{"formula": "pristine Si(100) in the p(2×2) asymmetric-dimer structure", "case": "one impact of a neutral 25 eV Cl atom, incident along the normal, aimed at a point 0.1 Å from the highest Si atom, on a line that passes 0.10 Å from Si at the top and 1.82 Å from Si 1.4 Å below the top, slab at 0 K, depths below the host's highest atom, negative above it", "xc": "r²SCAN molecular dynamics", "remark": "one trajectory, not a mean", "kinetic energy (KE) of the bombarding particle after 64.4 fs [eV]": 0.55, "kinetic energy (KE) of the bombarding particle after 93.5 fs [eV]": 1.21, "kinetic energy (KE) of the bombarding particle after 169.3 fs [eV]": 0.16, "kinetic energy (KE) of the bombarding particle after 253.2 fs [eV]": 0.30, "kinetic energy (KE) of the bombarding particle after 295.9 fs [eV]": 0.26, "kinetic energy (KE) of the bombarding particle after 379.3 fs [eV]": 0.03}
{"formula": "graphite(0001)", "case": "one impact of a neutral 5 eV Ar atom, incident at 45° from the normal, on a line that passes 1.26 Å from C at the top and 0.43 Å from C at the top, slab at 0 K, depths below the host's highest atom, negative above it", "xc": "r²SCAN molecular dynamics", "remark": "the total energy wasn't well conserved; one trajectory, not a mean", "kinetic energy (KE) of the bombarding particle after 98.8 fs [eV]": 2.62, "kinetic energy (KE) of the bombarding particle after 117 fs [eV]": 2.70, "kinetic energy (KE) of the bombarding particle after 135.2 fs [eV]": 2.72, "kinetic energy (KE) of the bombarding particle after 153.3 fs [eV]": 2.72}
{"formula": "clean W(100)", "case": "one impact of a neutral 8 eV He atom, incident along the normal, on a line that passes 1.16 Å from W at the top and 1.63 Å from W at the top, slab at 0 K, depths below the host's highest atom, negative above it", "xc": "r²SCAN molecular dynamics", "remark": "one trajectory, not a mean", "kinetic energy (KE) of the bombarding particle after 0.7 fs [eV]": 7.96, "kinetic energy (KE) of the bombarding particle after 4 fs [eV]": 7.83, "kinetic energy (KE) of the bombarding particle after 7.4 fs [eV]": 7.49, "kinetic energy (KE) of the bombarding particle after 10.9 fs [eV]": 6.51, "kinetic energy (KE) of the bombarding particle after 15.9 fs [eV]": 2.25, "kinetic energy (KE) of the bombarding particle after 21.1 fs [eV]": 0.75}
{"formula": "chlorinated monoclinic HfO2(-111), with 2.3 terminal Cl and 6.9 bridging Cl per nm²", "case": "one impact of a neutral 25 eV Ar atom, incident along the normal, aimed at a point 0.1 Å from the highest atom, which is Cl, on a line that passes 0.07 Å from Cl 2.1 Å above the top and 0.70 Å from Hf 0.2 Å below the top, slab at 0 K, depths below the host's highest atom, negative above it", "xc": "r²SCAN molecular dynamics", "remark": "one trajectory, not a mean", "kinetic energy (KE) of the bombarding particle after 78.6 fs [eV]": 0.56, "kinetic energy (KE) of the bombarding particle after 115.4 fs [eV]": 0.56, "kinetic energy (KE) of the bombarding particle after 154.4 fs [eV]": 0.56, "kinetic energy (KE) of the bombarding particle after 193.4 fs [eV]": 0.55}